PBEsol run on Nb_6 on β-Si3N4(10-10) (4.5 NH2 nm⁻² and 4.5 NH nm⁻²), unreacted with the surface (remark: the same calculation in r2SCAN+rVV10 missed its lab check; may include a change of the surface itself; rests on an intact structure that is metastable against reacting with the surface; the flat form isn't level) finished: heaped or upright form energy, taken relative to the flat-lying form = -1.91 eV